At the transition-state theory with Eckart tunneling on PBE0-D3(BJ)//ωB97X-D3(BJ) level, the gas-phase ligand exchange NbCl5 + Al(CH3)3 → Nb(CH3)Cl4 + Al(CH3)2Cl (remark: not checked against measurements; in ωB97M-V at 300 °C it's limited by collisions, so only an upper bound; overstated, as the saddle lies below the reactants) shows a log10 k at 100 °C (high-pressure limit, k in cm³ molecule⁻¹ s⁻¹) of -9.5, a log10 k at 200 °C (high-pressure limit, k in cm³ molecule⁻¹ s⁻¹) of -9.6, a log10 k at 300 °C (high-pressure limit, k in cm³ molecule⁻¹ s⁻¹) of -10.1 and a log10 k at 400 °C (high-pressure limit, k in cm³ molecule⁻¹ s⁻¹) of -10.7.